Al₃Cu₃IrNi₂Hf₃ (space group Imm2) was studied in HSE06 hybrid DFT, where its calculated E_gap equals 0.00 eV.